Simulation summary

protolysis reaction MoI4(g) + HN(CH3)2(g) → Mo(N(CH3)2)I3(g) + HI(g)
functional: transition-state theory with Eckart tunneling on PW6B95-D3(BJ)//ωB97X-D3(BJ)
remark: the same calculation in ωB97M-V missed its lab check on rates
log10 rate constant (cm3 molecule-1 s-1, 100 °C, high-P limit): -19.5
log10 rate constant (cm3 molecule-1 s-1, 200 °C, high-P limit): -18.3
log10 rate constant (cm3 molecule-1 s-1, 300 °C, high-P limit): -17.5
log10 rate constant (cm3 molecule-1 s-1, 400 °C, high-P limit): -16.8

gas-phase reaction Mo(MeCp)(CO)(NO) + SiF(OH)(OSiH3)2 → MoH(OSiF(OSiH3)2)(MeCp)(CO)(NO), second reactant: a molecular model of a silanol beside a fluoride; surface modeled: silica
functional: transition-state theory with Eckart tunneling on PW6B95-D3(BJ)//ωB97X-D3(BJ)
remark: not checked against measurements; overstated, as the saddle lies below the reactants
log10 rate constant (cm3 molecule-1 s-1, 100 °C, high-P limit): -13.4
log10 rate constant (cm3 molecule-1 s-1, 200 °C, high-P limit): -14.3
log10 rate constant (cm3 molecule-1 s-1, 300 °C, high-P limit): -14.9
log10 rate constant (cm3 molecule-1 s-1, 400 °C, high-P limit): -15.3

homogeneous gas reaction in which SiHBr3 and SiH4 swap ligands to yield SiH2Br2 and SiH3Br
functional: transition-state theory with Eckart tunneling on CCSD(T)//ωB97X-D3(BJ)
remark: not checked against measurements; its basis overbinds saddles with such heavy atoms, so the barrier is probably too low
log10 rate constant (cm3 molecule-1 s-1, 100 °C, high-P limit): -40.2
log10 rate constant (cm3 molecule-1 s-1, 200 °C, high-P limit): -34.4
log10 rate constant (cm3 molecule-1 s-1, 300 °C, high-P limit): -30.6
log10 rate constant (cm3 molecule-1 s-1, 400 °C, high-P limit): -27.9

homogeneous gas reaction in which RuCl4 and Si2H6 swap ligands to yield RuHCl3 and SiH3SiH2Cl
functional: transition-state theory with Eckart tunneling on PW6B95-D3(BJ)//ωB97X-D3(BJ) (ωB97X-V for some structures)
remark: not checked against measurements; a ground state's spin is unsure; a lower saddle may exist
log10 rate constant (cm3 molecule-1 s-1, 100 °C, high-P limit): -21.3
log10 rate constant (cm3 molecule-1 s-1, 200 °C, high-P limit): -19.8
log10 rate constant (cm3 molecule-1 s-1, 300 °C, high-P limit): -18.7
log10 rate constant (cm3 molecule-1 s-1, 400 °C, high-P limit): -18.0

reaction of SiH(CH3)2(N(CH3)2) with H2 in the gas phase to give SiH2(CH3)(N(CH3)2) and CH4
functional: transition-state theory with Eckart tunneling on ωB97M-V//ωB97X-D3(BJ)
remark: this method missed its lab check on rates
log10 rate constant (cm3 molecule-1 s-1, 100 °C, high-P limit): -50.2
log10 rate constant (cm3 molecule-1 s-1, 200 °C, high-P limit): -42.4
log10 rate constant (cm3 molecule-1 s-1, 300 °C, high-P limit): -37.3
log10 rate constant (cm3 molecule-1 s-1, 400 °C, high-P limit): -33.7

gas-phase proton-transfer reaction SiH2I2 + PH3 → PH2SiH2I + HI
functional: transition-state theory with Eckart tunneling on ωB97M-V//ωB97X-D3(BJ)
remark: this method missed its lab check on rates
log10 rate constant (cm3 molecule-1 s-1, 100 °C, high-P limit): -29.8
log10 rate constant (cm3 molecule-1 s-1, 200 °C, high-P limit): -26.3
log10 rate constant (cm3 molecule-1 s-1, 300 °C, high-P limit): -24.0
log10 rate constant (cm3 molecule-1 s-1, 400 °C, high-P limit): -22.3

gas-phase oxidative addition of HF to the acetylacetonate complex Rh(C2H4)2(acac), yielding the fluorine-bearing product RhH(C2H4)2(acac)F, acac: acetylacetonate
functional: transition-state theory with Eckart tunneling on r2SCAN-D4//ωB97X-D3(BJ)
remark: the same calculation in ωB97M-V missed its lab check on rates; may be far slower at low pressure
log10 rate constant (cm3 molecule-1 s-1, 100 °C, high-P limit): -29.2
log10 rate constant (cm3 molecule-1 s-1, 200 °C, high-P limit): -25.8
log10 rate constant (cm3 molecule-1 s-1, 300 °C, high-P limit): -23.5
log10 rate constant (cm3 molecule-1 s-1, 400 °C, high-P limit): -21.8

the gas-phase ligand exchange MoO2Br2 + TiCl4 → MoO2BrCl + TiBrCl3
functional: transition-state theory with Eckart tunneling on PW6B95-D3(BJ)//ωB97X-D3(BJ)
remark: not checked against measurements; a lower saddle may exist
log10 rate constant (cm3 molecule-1 s-1, 100 °C, high-P limit): -18.5
log10 rate constant (cm3 molecule-1 s-1, 200 °C, high-P limit): -17.9
log10 rate constant (cm3 molecule-1 s-1, 300 °C, high-P limit): -17.4
log10 rate constant (cm3 molecule-1 s-1, 400 °C, high-P limit): -17.1

gas-phase ligand metathesis Ni(acac)2 + SiCl4 → Ni(acac)Cl + SiCl3OC(CH3)(CHC(CH3)(O)), acac: acetylacetonate
functional: transition-state theory with Eckart tunneling on PBE0-D3(BJ)//ωB97X-D3(BJ)
remark: not checked against measurements; a ground state's spin is unsure; overstated, as the saddle lies below the reactants
log10 rate constant (cm3 molecule-1 s-1, 100 °C, high-P limit): -17.4
log10 rate constant (cm3 molecule-1 s-1, 200 °C, high-P limit): -17.1
log10 rate constant (cm3 molecule-1 s-1, 300 °C, high-P limit): -16.9
log10 rate constant (cm3 molecule-1 s-1, 400 °C, high-P limit): -16.7

abstraction reaction IrH(PF3)4 + NH2 → Ir(PF3)4 + NH3 in the gas phase
functional: transition-state theory with Eckart tunneling on PBE0-D3(BJ)//ωB97X-D3(BJ)
remark: not checked against measurements; overstated, as the saddle lies below the reactants; strong spin-orbit coupling is left out
log10 rate constant (cm3 molecule-1 s-1, 100 °C, high-P limit): -11.8
log10 rate constant (cm3 molecule-1 s-1, 200 °C, high-P limit): -12.2
log10 rate constant (cm3 molecule-1 s-1, 300 °C, high-P limit): -12.3
log10 rate constant (cm3 molecule-1 s-1, 400 °C, high-P limit): -12.4

gas-phase proton-transfer reaction AlF3 + HBr → AlBrF2 + HF
functional: transition-state theory with Eckart tunneling on PBE0-D3(BJ)//ωB97X-D3(BJ)
remark: the same calculation in ωB97M-V missed its lab check on rates; overstated, as the saddle lies below the reactants
log10 rate constant (cm3 molecule-1 s-1, 100 °C, high-P limit): -11.6
log10 rate constant (cm3 molecule-1 s-1, 200 °C, high-P limit): -11.0
log10 rate constant (cm3 molecule-1 s-1, 300 °C, high-P limit): -10.7
log10 rate constant (cm3 molecule-1 s-1, 400 °C, high-P limit): -10.7

the gas-phase protolysis TaH3Cp2 + CH3CH2OH → TaH3(CH3CH2O)Cp + CpH
functional: transition-state theory with Eckart tunneling on PW6B95-D3(BJ)//ωB97X-D3(BJ)
remark: the same calculation in ωB97M-V missed its lab check on rates; part of the path wasn't followed, so the barrier may be higher
log10 rate constant (cm3 molecule-1 s-1, 100 °C, high-P limit): -33.7
log10 rate constant (cm3 molecule-1 s-1, 200 °C, high-P limit): -29.7
log10 rate constant (cm3 molecule-1 s-1, 300 °C, high-P limit): -27.0
log10 rate constant (cm3 molecule-1 s-1, 400 °C, high-P limit): -25.1

the gas-phase reaction MoCp2 + SiH(OSiH3)3 → MoH(Si(OSiH3)3)Cp2, second reactant: a molecular model of a hydride; surface modeled: silica
functional: transition-state theory with Eckart tunneling on ωB97M-V//ωB97X-D3(BJ)
remark: not checked against measurements; spin-contaminated; needs a change of spin, so may be far slower; another path, which needs no crossing of spins, may set the rate
decadic logarithm of the infinite-pressure rate coefficient in cm³ s⁻¹ molecule⁻¹ for the singlet route at 100 °C: -18.1
decadic logarithm of the infinite-pressure rate coefficient in cm³ s⁻¹ molecule⁻¹ for the singlet route at 200 °C: -17.6
decadic logarithm of the infinite-pressure rate coefficient in cm³ s⁻¹ molecule⁻¹ for the singlet route at 300 °C: -17.2
decadic logarithm of the infinite-pressure rate coefficient in cm³ s⁻¹ molecule⁻¹ for the singlet route at 400 °C: -16.8

gas-phase protolysis Rh(EtCp)(cod) + CH3OH → Rh(CH3O)(cod) + EtCpH, EtCpH: 1-ethylcyclopentadiene, cod: 1,5-cyclooctadiene
functional: transition-state theory with Eckart tunneling on r2SCAN-D4//ωB97X-D3(BJ)
remark: the same calculation in ωB97M-V missed its lab check on rates
log10 rate constant (cm3 molecule-1 s-1, 100 °C, high-P limit): -28.7
log10 rate constant (cm3 molecule-1 s-1, 200 °C, high-P limit): -24.5
log10 rate constant (cm3 molecule-1 s-1, 300 °C, high-P limit): -22.4
log10 rate constant (cm3 molecule-1 s-1, 400 °C, high-P limit): -21.2

gas-phase ligand exchange Ir(EtCp)(cod) + AlH3 → IrH(cod) + AlH2(EtCp), cod: 1,5-cyclooctadiene
functional: transition-state theory with Eckart tunneling on r2SCAN-D4//ωB97X-D3(BJ)
remark: not checked against measurements; in ωB97M-V at 300 °C it's limited by the products' separation, so only an upper bound; one step's saddle wasn't found in DFT
log10 rate constant (cm3 molecule-1 s-1, 100 °C, high-P limit): -24.7
log10 rate constant (cm3 molecule-1 s-1, 200 °C, high-P limit): -20.7
log10 rate constant (cm3 molecule-1 s-1, 300 °C, high-P limit): -18.2
log10 rate constant (cm3 molecule-1 s-1, 400 °C, high-P limit): -16.4

homogeneous gas reaction in which CuI and SiCl4 swap ligands to yield CuCl and SiCl3I
functional: transition-state theory with Eckart tunneling on PW6B95-D3(BJ)//ωB97X-D3(BJ)
remark: not checked against measurements
log10 rate constant (cm3 molecule-1 s-1, 100 °C, high-P limit): -20.1
log10 rate constant (cm3 molecule-1 s-1, 200 °C, high-P limit): -18.8
log10 rate constant (cm3 molecule-1 s-1, 300 °C, high-P limit): -17.8
log10 rate constant (cm3 molecule-1 s-1, 400 °C, high-P limit): -17.2